First-principles data

At the r²SCAN level, MoRu₃ (Imm2) shows a nearest neighbours (Mo–Ru) of 2.65 Å and a nearest neighbours (Ru–Ru) of 2.67 Å.

At the r2SCAN+U level, Sr₃YCr₂O₈ (P1) shows a nearest neighbours (Cr–O) of 1.86 Å, a nearest neighbours (Y–O) of 2.27 Å and a nearest neighbours (Sr–O) of 2.40 Å.

At the r²SCAN level, Ca6EuO(PO4)4 (R-3m) shows a nearest neighbours (P–O) of 1.53 Å, a nearest neighbours (Ca–O) of 2.35 Å and a nearest neighbours (Eu–O) of 2.78 Å.

According to r2SCAN+rVV10, La₂MgSb₂ (P4/mbm) has a nearest neighbours (La–Sb) of 3.14 Å and a nearest neighbours (Mg–Sb) of 3.14 Å.

According to r2SCAN+rVV10, SnSe (I4/m) has a nearest neighbours (Sn–Se) of 2.70 Å.

According to r2SCAN+U, Fe₂TiO₄ (P2₁) has a nearest neighbours (Ti–O) of 1.88 Å and a nearest neighbours (Fe–O) of 1.94 Å.

According to r²SCAN, Ba₂Sr₂Zn₃ (R3̄m) has a nearest neighbours (Sr–Zn) of 3.28 Å and a nearest neighbours (Ba–Zn) of 3.44 Å.

According to r²SCAN, Ca₃Cu₂Zn₄ (C2/m) has a nearest neighbours (Cu–Zn) of 2.45 Å, a nearest neighbours (Ca–Cu) of 3.04 Å and a nearest neighbours (Ca–Zn) of 3.04 Å.

At the r²SCAN level, B2 ErCd shows a nearest neighbours (Er–Cd) of 3.19 Å.

At the r²SCAN level, Ti2Ru5SiB2 (P4/mbm) shows a nearest neighbours (Ru–B) of 2.16 Å, a nearest neighbours (Ru–Si) of 2.49 Å and a nearest neighbours (Ti–B) of 2.57 Å.

According to r²SCAN, Sr₂PtGaN (P2₁/m) has a nearest neighbours (Ga–N) of 1.87 Å, a nearest neighbours (Pt–Ga) of 2.41 Å and a nearest neighbours (Sr–N) of 2.51 Å.

According to r²SCAN, LaScCo₁₀ (Pmmm) has a nearest neighbours (Co–Co) of 2.36 Å, a nearest neighbours (Sc–Co) of 2.56 Å and a nearest neighbours (La–Co) of 3.00 Å.